[B2GP-PLYP-D3(BJ)//ωB97X-D3(BJ)] gas-phase dissociation ZnMe2(OMe2) → ZnMe2 + Me2O (remark: not checked against measurements): 0 K bond dissociation energy = 0.25 eV
[ωB97M-V//r²SCAN+rVV10] amorphous SiO2 film surface with an areal OH density of 4.1/nm², inhibitor layer of methanesulfonic acid (bound by MeSO3H + OH* → CH3SO3* + H2O), simulation cell cross-section 1.45 nm² (remark: r2SCAN+rVV10 missed its lab check on layers' densities and losses; one patch of a glass that a learned potential made; the slab has a lower form): reaction energy per added molecule from 0 to 0.7 per nm² = -0.50 eV, reaction energy per added molecule from 0.7 to 1.4 per nm² = -0.28 eV, reaction energy per added molecule from 1.4 to 2.1 per nm² = -0.23 eV, reaction energy per added molecule from 2.1 to 2.8 per nm² = -0.11 eV, reaction energy per added molecule from 2.8 to 3.4 per nm² = -0.20 eV, reaction energy per added molecule from 3.4 to 4.1 per nm² = 0.64 eV
[HSE06] zinc-blende gallium phosphide (F-43m, #216), hydrogen interstitial (H_i), lowest-energy state along the hop path (remark: not checked against measurements): lowest principal value of the elastic dipole tensor for q = -1, EF = E_VBM (positive = expansive) = -0.2 eV, second-largest principal value of the elastic dipole tensor Pij at q = -1 with the Fermi level at the valence band edge (positive sign for expansion) = 1.9 eV, highest principal component of the elastic dipole tensor, P_max (charge state -1, Fermi level at the valence band maximum, positive for expansion of the host) = 1.9 eV
[RPBE on rescaled r²SCAN geometries] TiSi2 (Cmcm), free-standing 0.46 nm thick (110) film, 8 atomic layers, both faces Si-terminated and cut 0.40 Å above the next Si layer (remark: this method missed its lab check on elements' work functions): WF = 4.80 eV